crystal  space group  theory  remark  result
Ga$_{9}$Pt$_{2}$Tb$_{3}$  Immm  r2SCAN  metallic, and in good metals electrons carry most of the heat  Pugh's ductility index (B/G) 1.65; longitudinal wave speed c$_{L}$ 4.32 km s⁻¹; transverse elastic wave velocity v$_{t}$ 2.50 km s⁻¹; mean sound velocity v$_{m}$ 2.78 km s⁻¹; Θ$_{D}$ 314 K; κ$_{min}$ 0.75 W m-1 K-1
MnRb$_{2}$S$_{3}$  Cmce  r2SCAN+rVV10 shifted to the HSE06 gap  -  long-wavelength limit of the optical refractive index n$_{∞}$ 2.77; high-frequency relative permittivity 7.67; RI at 589 nm 2.25; optical anisotropy Δn in the long-wavelength limit 0.717; refractive-index anisotropy at 589 nm 0.620; lowest photon energy with direct absorption coefficient α$_{dir}$ ≥ 1 μm⁻¹ 0.92 eV
Sc3Ir3Ge2B  P-62m  r2SCAN  -  ε$_{2}$ at 3 eV excluding the intraband (Drude) term 13; ε$_{2}$ at 5 eV excluding the intraband (Drude) term 11
AgNa$_{3}$Te$_{6}$U$_{2}$  C2/m  r2SCAN+rVV10  -  calculated lowest direct bandgap 0.36 eV; bandgap calculated with spin–orbit coupling (SOC) 0.30 eV
BBr$_{2}$Cl$_{3}$Sc$_{4}$  C2/m  r2SCAN  -  EFG V$_{zz}$ (B) -0.21 ×10²¹ V/m²; EFG asymmetry (B) 0.02; size of the B NMR quadrupolar coupling C$_{Q}$ 0.210 MHz; highest B NQR frequency 0.105 MHz; EFG V$_{zz}$ (Br) 7.19 ×10²¹ V/m²; EFG asymmetry (Br) 0.36
Na6Sr3P4S16  R3m  r2SCAN  -  EFG V$_{zz}$ (Na) -0.81 ×10²¹ V/m²; EFG asymmetry (Na) 0.53; size of the Na NMR quadrupolar coupling C$_{Q}$ 2.03 MHz; highest Na NQR frequency 1.06 MHz; EFG V$_{zz}$ (Sr) -5.56 ×10²¹ V/m²; EFG asymmetry (Sr) 0.71
Ni$_{4}$PdW  F$\bar{4}$3m  r2SCAN  -  W 5d projected DOS at the Fermi level (states/eV per W atom) 0.79; Ni 3d projected DOS at the Fermi level (states/eV per Ni atom) 0.79; Pd 4d projected DOS at the Fermi level (states/eV per Pd atom) 0.20
BiC$_{2}$Hf$_{4}$  R$\bar{3}$m  r2SCAN  -  reflectance at 450 nm 33 %; reflectance at 550 nm 48 %; reflectance at 633 nm 55 %; reflectance at 650 nm 58 %